r2SCAN+rVV10//rev-vdW-DF2 run on reaction Al(dmap)Cl2* → Al(dmap)Cl* + Cl* on Al-terminated NiAl(100), dmap: 1-dimethylamino-2-propoxide (remark: the same calculation in rev-vdW-DF2 missed its lab check) finished: activation energy from the adsorbed reactant = 0.07 eV, ETS − E(gas-phase reactant) = -2.78 eV
r2SCAN+rVV10 run on a-Si2N2O slab carrying 1.7 NH2, 3.4 OH and 3.4 NH per nm² of surface, etch step (*NH)(*O)Si(OH)2 + H2O(g) → (*NH)Si(OH)3 + *OH (H2O breaking the Si-O back bond, with a neighbouring group of the surface as the proton's relay; once the site has reacted with 1 H2O), four-coordinate Si site, Si-O = 1.62/1.63/1.66 Å and Si-N = 1.71 Å in the initial state, 1.66 Å bond dissociates, 1.18 nm² periodic cell (remark: this method missed its lab check on barriers; its edge-sharing tetrahedra may be unusually reactive; one patch of a glass that a learned potential made; one site of one small amorphous model; the surface is metastable, as it has a lower form) finished: activation energy from the adsorbed state = 2.02 eV, relative TS energy (separated reactants = 0) = 1.27 eV, reverse barrier height = 0.95 eV
DD-PBE0 on HSE06 geometries run on cubic BN, H-Mg pair (H_i–Mg_B), charge -1, spin 1/2, about C3v symmetry, nucleus: N with 4 B at 1.56 to 1.57 Å, 3.09 Å from the atom with the most spin (remark: this charge is never the stable one) finished: ¹⁴N isotropic hyperfine coupling constant = 5.56 MHz, axial part b of the ¹⁴N hyperfine interaction (A∥ = a_iso + 2b) = 0.18 MHz, ¹⁴N NQCC = -0.01 MHz, N↑ − N↓ in the atom's Voronoi cell = 0.002 electrons
RPBE//rev-vdW-DF2 run on adsorbed CF3C(O)CC(CF3)O → adsorbed CF2C(O)CC(CF3)O + adsorbed F on θ-CuAl2(101) with Al/Cu termination (remark: not checked against measurements) finished: energy of reaction with all species adsorbed separately = -1.83 eV
r2SCAN run on substitutional Mn on a Si site at the C54 TiSi2(001)/Ru(0001) coincidence interface, substituting on the most open Si site, one solute atom per 0.79 nm², matched at 1:3 surface cells, rotated by 29.9°, Ru strained by 2% and 1.4%, with a the shortest axis and c the longest (remark: not checked against measurements; an idealized interface, with no sites tried inside the Ru) finished: energy of the segregated solute minus that of the solute on a substitutional site in bulk TiSi2 = -0.21 eV
RPBE + dilute-defect thermodynamics run on Al3Li [Pm-3m], added Al atom, having taken the site of one Li, which it pushed off (remark: not checked against measurements; defects are too plentiful for the dilute model) finished: effective E_f of the defect in stoichiometric material at low T = 2.20 eV
r2SCAN+rVV10 + SOC run on Cl adatom on the Se side of free-standing monolayer Janus 2H-MoSSe (remark: such values missed their lab check) finished: (0/+1) defect level above the top of the valence band = -0.20 eV, (0/+1) defect level below the bottom of the conduction band = 1.79 eV, vacuum-referenced (+1/0) charge transition level = -6.01 eV, (-1/0) defect level above the top of the valence band = 0.63 eV, (-1/0) defect level below the bottom of the conduction band = 0.97 eV, vacuum-referenced (0/-1) charge transition level = -5.19 eV
rev-vdW-DF2 run on bare Ag(111), ordered monolayer of the phosphonic acid C8H19O3P (R-PO(OH)2 → RPO3* + H2, R = octyl), 3.47 molecules per nm², 1 per cell (remark: not checked against measurements) finished: ΔE_rxn per molecule (vs uncoated surface + gas, negative if favourable) = -0.46 eV, SAM formation energy per area vs the unfunctionalized surface and gas-phase precursor (favorable when negative) = -1.6 eV/nm², substrate work function before coating = 4.76 eV
r2SCAN run on hexagonal Ti2AlC [P6_3/mmc], Re incorporated on the Ti sublattice (Re_Ti) finished: QTAIM atomic charge q(Re) = -0.43 e, Re magnetic moment = 0 Bohr magnetons, relaxation volume = -5.9 Å3, shortest rhenium-carbon distance = 2.09 angstrom
r2SCAN run on added carbon atom in amorphous Ti42C17N41, no ZPVE, mean of per-cell values (remark: not checked against measurements; the glass itself settled at a site, which makes this unsure; a most stable site has a host atom moved to another place, and a lower one may have been missed; an unconverged hop may be higher; the glass itself settled at a saddle, which makes this unsure; one hop may have a higher saddle; exchange with the host's own atoms wasn't searched, and may be easier; for H in metallic glasses such barriers are mostly above the measured ones; a learned potential made the glass) finished: Ea for diffusion = 3.16 eV
PBEsol on HSE06 geometries run on wurtzite AlN [P63mc], Hf on Al's site next to Sc on Al's site, charge 0, spin 1/2, about C1 symmetry, nucleus: Al with 4 N at 1.86 to 1.92 Å, 3.05 Å from the atom with the most spin (remark: the isotropic part lacks core polarization) finished: a_iso(²⁷Al) = 6.85 MHz, b(²⁷Al) = (A∥ − A_iso)/2 = 4.84 MHz
HSE06 run on interstitial O near the interfaces of the HfO2/SiO2/Si(110) structure, 3.5 Å into the amorphous HfO2 from interface 3, the second interface of SiO2 with HfO2, bonded to 1 Hf + 1 Si at charge 0, bonded to 2 Hf + 1 Si at charge -2, Fermi level at the VBM of Si, against O2 molecules (remark: one site in one model; its depth differs with its charge; not checked against measurements) finished: E_f (q = -2) = 0.51 eV